Computed values

Al (fcc) sigma-3 (111)[11̄0] symmetric tilt grain boundary containing Ni, solute coverage of one atom per 0.83 nm² / RPBE (remark: only its sign in r2SCAN was checked against measurements; may depend on the cell's size) / Rice-Wang ΔW_sep per solute, most favorable free-surface site on either side of the fracture (< 0 embrittling) 0.02 eV
amorphous indium gallium zinc oxide with an atomic ratio of In:Ga:Zn = 2:1:3, Zn atom (bonded to 4 O; 3.64 Å from the defect) at an O vacancy (charge 0; the missing O was bonded to 1 Ga and 3 Zn; nearest metals Ga at 1.6 Å, Zn at 1.7 Å, Zn at 1.9 Å, Zn at 2.4 Å and Zn at 3.4 Å) / DFT-r2SCAN (remark: such values missed their lab check; a learned potential made the glass) / nuclear quadrupole coupling constant C_Q of ⁶⁷Zn 18.8 MHz / electric field gradient asymmetry parameter 0.71
zinc oxide, Na_Zn-N_O, most stable geometry for each charge state / DFT-r2SCAN (remark: not checked against measurements) / lowest principal value of the force dipole tensor at defect charge q = -1, Fermi level at the top of the valence band (positive when it dilates the crystal) 3.8 eV / intermediate principal value of the elastic dipole tensor (positive = expansive) for charge state -1, Fermi level at the VBM 6.1 eV / maximum principal elastic dipole, charge -1, EF − E_VBM = 0 (positive for expansion) 6.1 eV
reaction Ti(CH3)Cl3* → Ti(CH2)Cl3* + H* on Al-terminated γ-TiAl(110) precovered with 6.6 C2H5 per nm², surface cell area 1.37 nm² / harmonic transition-state theory on RPBE//rev-vdW-DF2 (remark: the surface itself rearranges; the layer rearranges into a higher form than its reference, and a lower one may exist; may include a further rebuilding of the surface; may be too fast, as any rise to the separated fragments isn't counted) / log10(sr) at 300 °C, with sr the reactive sticking coefficient without blocking by the layer -38.1
a Si vacancy near the interface of Al2O3 on 4H-SiC(0001), 5.9 Å into the 4H-SiC from interface 1, the Si face, (0001), of 4H-SiC against Al2O3, at a site bonded to 4 C, Fermi level at the VBM of 4H-SiC, against Si / DFT-HSE06 (remark: one site in one model; not checked against measurements) / formation energy (q = -1) 9.52 eV / formation energy (q = -2) 11.93 eV / formation energy (q = -3) 14.62 eV / formation energy (q = -4) 17.78 eV
amorphous indium gallium zinc oxide with an atomic ratio of In:Ga:Zn = 4:1:1, In atom (bonded to 6 O; 3.02 Å from the defect) at interstitial H (charge +1; as a hydroxyl; nearest metals Ga at 2.6 Å, In at 2.6 Å, In at 2.8 Å, In at 3.0 Å and In at 3.3 Å) / DFT-r2SCAN (remark: such values missed their lab check, which had only other elements; a learned potential made the glass; the structure isn't a minimum in HSE06; includes a lasting rearrangement of the glass) / ¹¹⁵In quadrupolar coupling constant C_Q 159 MHz / electric field gradient asymmetry parameter 0.57
zircon-type hafnium silicate, Ti_Hf-P_Si, charge 0, spin 1/2, about C2v symmetry, nucleus: O with 1 P at 1.52 Å, 1 Hf at 2.16 Å and 1 Ti at 2.62 Å, 2.62 Å from the atom with the most spin, mean of 2 alike / r2SCAN on HSE06 geometries / ¹⁷O quadrupolar coupling constant CQ -5.75 MHz / local spin population from Voronoi analysis 0.011 electrons
H-Ge(110) surface with each top Ge atom singly terminated, etch step (*Ge)(*GeH)GeF2 + HF(g) + HF(g) → (*Ge)GeF3 + *GeH2 + HF(g) (HF breaking the Ge-Ge chain bond, with a second HF as the proton's relay; once the site has reacted with 1 HF), 1.36 nm² surface cell / HSE06-D3(BJ)//r2SCAN+rVV10 with a ωB97M-V cluster correction (remark: r2SCAN+rVV10 missed its lab check on barriers) / E_act (adsorbed reactants → TS) 2.34 eV / transition-state energy minus the sum of the isolated reactant energies 1.59 eV / reverse activation barrier with respect to the adsorbed final state 1.55 eV
monoclinic HfO2 (space group P21/c), Ba on Hf's site next to a vacancy of O, on the O site with 3 Hf neighbours at a mean 2.08 Å, net spin 0 μB at charge 0 and 1 μB at charge -1 / DFT-r2SCAN (remark: such energies were too low in their lab check) / vertical optical ionization energy, electron to the conduction band, initial charge state -1 1.92 eV
amorphous In-Zn-O with In:Zn = 5:1, Zn atom (bonded to 4 O; 3.82 Å from the defect) at an O vacancy holding one H (charge -1; as H on metal; the missing O was bonded to 3 In; nearest metals In at 1.8 Å, In at 2.1 Å, In at 2.4 Å, In at 3.4 Å and In at 3.6 Å) / DFT-r2SCAN (remark: such values missed their lab check; a learned potential made the glass; it may ionize in a larger cell; metals trap two of the electrons, and in HSE06 such forms are almost never as stable as charge +1) / nuclear quadrupole coupling constant C_Q of ⁶⁷Zn -19.5 MHz / electric field gradient asymmetry parameter 0.84
amorphous InGaZnO₄ with 6.9 OH/nm², band of the O-H stretch of weakly hydrogen-bonded OH bonded to two Zn (one mode per cell) at the reacting site after the step O-H* + TiCl4 → O-TiCl3* + HCl, cell area 1.2 nm² / DFT-PBEsol (remark: not checked against measurements; one small patch, and a learned potential made the glass; the product may have lower forms; rough, from few k-points) / total in-plane IR intensity per cell (both components added) 190 km/mol
amorphous indium gallium zinc oxide with an atomic ratio of In:Ga:Zn = 10:1:1, In atom (bonded to 5 O; 4.00 Å from the defect) at interstitial H (charge -1; as a hydroxyl; nearest metals In at 2.6 Å, In at 2.6 Å, In at 2.7 Å, In at 2.8 Å and In at 3.1 Å) / DFT-r2SCAN (remark: not checked against measurements; a learned potential made the glass; it may ionize in a larger cell; metals trap two of the electrons, and in HSE06 such forms are almost never as stable as charge +1; without the cell's charged background, about 0.2 eV higher per unit of positive charge; with the core hole its sign may differ) / initial-state ΔBE(In 1s) vs. the In mean in the defect-free film 0.32 eV / defect-induced initial-state shift in the In 1s binding energy of the same atom -0.01 eV
tetragonal (P42/nmc) ZrO2 with Ca on 6.25% of the cation sites and Nb on 12.5% of the cation sites, stress-free, one quasi-random Zr26Nb4Ca2O64 cell / DFT-r2SCAN (remark: the same calculation in r2SCAN+rVV10 missed its lab check; the tetragonal cell has distorted in this method) / energy relative to the polar orthorhombic Pca2_1 phase 12.8 meV per formula unit
thermal ALD of Ni₂Al₃ on Al-terminated Ni₂Al₃(101̄1) using Ni(CH₂CHCH₂)₂, AlI₃ and H₂ in sequence, doses: 10 Pa for 2 s then 100 Pa for 10 s then 100 Pa for 10 s, with 5 s purges / a mean-field microkinetic model on optB88-vdW//rev-vdW-DF2 (worse than guessing on published processes) (remark: this model missed its lab check; growth from the precursor alone may be false; the precursor already loosens a ligand as it lands; the model has no sink for the precursor's carbon, so any that stays limits growth; saturation is unsure, as dense layers rebuild the surface; no growth of Ni2Al3, with solid C favoured; that may be false, as this functional puts deposition too far uphill; not yet steady) / net Al GPC at 200 °C 0.00 atoms/nm² / net Ni GPC at 200 °C 0.035 atoms/nm² / net Al GPC at 300 °C 0.00 atoms/nm² / net Ni GPC at 300 °C 0.010 atoms/nm²
amorphous In-Ga-O with In:Ga = 1:2, O atom (bonded to 1 In and 2 Ga; 3.34 Å from the defect) at interstitial H (charge -1; as H on metal; nearest metals Ga at 1.5 Å, Ga at 2.5 Å, Ga at 3.0 Å, Ga at 3.1 Å and Ga at 3.3 Å) / DFT-r2SCAN (remark: not checked against measurements; a learned potential made the glass; usually not the lowest form at this charge; without the cell's charged background, about 0.2 eV higher per unit of positive charge; with the core hole its sign may differ) / initial-state ΔBE(O 1s) vs. the O mean in the defect-free film 0.29 eV / defect-induced initial-state shift in the O 1s binding energy of the same atom 0.10 eV
gaseous Te(SH), name: (sulfanyl)tellurium / binary-encounter-Bethe (BEB) theory on G0W0 levels//ωB97X-D3(BJ) (remark: not checked against measurements) / incident electron energy at maximum ionization cross section 53 eV
amorphous indium gallium zinc oxide with an atomic ratio of In:Ga:Zn = 2:1:1, O atom (neighbours Ga at 1.82 Å (which has 4 O), Zn at 2.08 Å (4 O), Zn at 2.09 Å (4 O), In at 2.26 Å (4 O); 2.1 Å from the defect) at an O vacancy (charge 0; the missing O was bonded to 1 In and 2 Ga; nearest metals In at 1.6 Å, Ga at 1.7 Å, Ga at 2.2 Å, Zn at 3.4 Å and Zn at 3.5 Å), broadening = 1 eV, energy calibrated to expt. ZnO peak / LAK with a full core hole on r2SCAN geometries (remark: such values missed their lab check; a learned potential made the glass) / rising-edge energy at 0.25 Mb in the O K-edge absorption spectrum 531.81 eV / O K-edge XAS centroid (528–548 eV) 538.82 eV / E_peak (O K-edge XAS, peak 1 of 4) 533.7 eV / photon energy of O K-edge absorption peak 2 of 4 538.1 eV / energy of the 3rd of 4 peaks in the O K-edge XAS spectrum 542.8 eV / O K-edge XAS peak position (4th of 4 peaks) 546.5 eV
RuAl(110) surface carrying 9.0 F atoms per nm² on its terrace, etch step *RuF3 + *F → RuF4(g) (the Ru is an adatom, and takes F from the terrace), 1.00 nm² surface cell / r2SCAN+rVV10 (remark: other bonds change too; r2SCAN+rVV10's magnetism here may be an artefact; the initial surface has a lower form; the open-shell product is less sure) / ΔE_ZPE for the reaction to the separated products -0.05 eV
OH-terminated α-cristobalite SiO₂(101) with 4.9 single Si-OH groups per nm², band of the bend of OH bonded to Si (2 modes per cell) at the reacting site after the step O-MoCl4* + SiH4 → O-MoHCl3* + SiH3Cl (earlier: MoCl5 binds at O-H and loses Cl as HCl), cell area 1.6 nm² / r2SCAN+rVV10 (remark: noisy force constants; the product may have lower forms) / relative contribution of the named vibration to the band 70 %
rutile GeO2 (space group P42/mnm), Co on Ge's site, charge 0, spin 1/2, about D2h symmetry, nucleus: Co with 6 O at 1.87 Å, part of the defect and with the most spin / DD-PBE0 on HSE06 geometries (remark: not checked against measurements) / ⁵⁹Co nuclear quadrupole coupling constant -147 MHz
Mg at the W(001)/TiN(001) coincidence interface, A = 0.80 nm² per solute, coincidence lattice of 8:9 surface meshes, azimuthal rotation 45°, TiN strained by -0.2% and -0.2% / DFT-PBEsol (remark: not checked against measurements; an idealized interface, with no sites tried inside the TiN) / minimum segregation energy over all sites, relative to a substitutional site in bulk W (negative if bound) -1.27 eV
the gas-phase protolysis MoCl4 + HBr → MoBrCl3 + HCl / ωB97X-D3(BJ) / internuclear separation of the reacting Mo–Cl bond in the first reactant 2.22 Å / Mo–Cl Mayer bond order in the first reactant (reacting bond) 1.12 / Hirshfeld charge q_Mo in reactant 1 0.61 e / bond distance d(H–Br) (reactant 2, reacting bond) 1.42 Å / Mayer bond order of the reacting H-Br bond in the second reactant 0.99
diamond(001)-2×1, clean, neutral Sn atom on C's site, 1.01 nm² surface cell / rev-vdW-DF2//r2SCAN+rVV10 (remark: r2SCAN+rVV10 missed its lab check; includes a rearrangement of the surface; its electronic state is in doubt) / E(layer 3, between dimer rows) − E(layer 9) -4.23 eV / E_seg, 9th → 3rd layer, under a dimer row (negative if favorable) -2.90 eV / segregation energy from layer 9 to layer 4 (between dimer rows), negative if favorable -3.05 eV / segregation energy to the 4th atomic layer from the 9th, under a dimer row (negative = energetically favored) 2.16 eV / segregation energy to the 6th atomic layer from the 9th (negative = energetically favored) -0.19 eV
P/NiAl(110) (single adatom, bare surface) / r2SCAN+rVV10 (remark: not checked against measurements) / ΔE_ads from the free atom (negative = exothermic) -4.545 eV